Crystal, Symmetry, System, Functional, Remark, Work function Φ [eV]
Mn3P, -, "(001) film, about 9 Å thick, with V for the outermost Mn", r2SCAN, doubtful, 4.38
AgAu2Nb, -, "(110)-oriented film, around 8 Å in thickness", r2SCAN, -, 4.46
NiPt8, I4/mmm, "(100) face, film thickness 12.3 Å", PBEsol, -, 5.37
La5PtZn4, P4/mmm, "(110) face, film thickness 5.2 Å", r2SCAN+SOC, -, 2.72
aluminum, -, "(0001)-oriented film, about 14 Å thick, with titanium in place of the outermost aluminum", r2SCAN, doubtful, 4.32
WMo2Al8, C2/m, "(100) surface, 9.0 Å film", HSE06, -, 4.02
MnRhTe, F-43m, "(110) surface, 10.7 Å film", HSE06, -, 4.52
Ga2PtZr, Pnma, "(001) face, film thickness 19.7 Å", r2SCAN, -, 4.02
CaGaPdZn, R3m, "(11-20) face, film thickness 8.7 Å", HSE06, -, 3.81
TaNb4Si3, I4/mcm, "(100) surface, 10.0 Å film", HSEsol, -, 4.37
GaN6Sc5, C2/m, "(010) face, film thickness 4.7 Å", PBEsol, -, 3.47
Ca3CuPd, -, "(010)-oriented film, roughly 8 angstroms thick, using the ordered phase's crystallographic axes, outermost calcium atoms replaced by strontium", PBEsol, -, 2.78
CoGaNbRh, F-43m, "(110) face, film thickness 4.3 Å", r2SCAN, -, 4.38
ordered Zr0.25Ti0.75Te2, -, freestanding sheet, mBEEF, -, 5.18
Heusler AlNi2Sc, -, "(110) face, film thickness 8.5 Å", optB86b-vdW, -, 4.01
Ir2NiGe4, C2/m, "(001) surface, 11.1 Å film", HISS, -, 4.83
AuBiCuIn, P3m1, "(11-20) face, film thickness 8.7 Å", PBEsol, -, 4.42
ordered Mg0.5Zn0.5Zr2, P4/mmm, "(110) face, film thickness 4.4 Å", PBEsol, -, 3.73
Ag3CuIn, Pnma, "(100) surface, 3.5 Å film", HSE06, doubtful, 4.05
B4Zr3, Immm, "(010) face, film thickness 8.8 Å", r2SCAN, -, 4.12
CuPt5, C2/m, "(110) face, film thickness 10.7 Å", r2SCAN+SOC, -, 5.19
GaIrRhZn, F-43m, "(110) face, film thickness 8.5 Å", HSE06, -, 4.76
Hf4AuGaN2, P-6m2, "(11-20) surface, 6.4 Å film", HSE06, -, 3.31
MoS3SeV, -, freestanding sheet, r2SCAN, doubtful, 6.06
W6Ag, C2/m, "(001) surface, 10.5 Å film", HSE06, -, 4.10
MoPd3, I4/mmm, "(100) face, film thickness 5.7 Å", LDA, -, 5.09
Ge2PtTi6, P-62m, "(10-10) face, film thickness 6.2 Å", GAM, -, 3.97
AgMgZr, P4/nmm, "(110) face, film thickness 11.6 Å", r2SCAN+SOC, -, 3.97
Mg8Rh2Au, C2/m, "(001) surface, 18.5 Å film", r2SCAN+SOC, -, 3.61
AuNi, P4/nmm, "(001) face, film thickness 6.9 Å", r2SCAN+rVV10, -, 5.03
TaZn4Zr5, P4/mmm, "(110) face, film thickness 9.4 Å", HSE06, -, 4.04
Pt3In, I4/mmm, "(100) surface, 8.1 Å film", r2SCAN, -, 5.06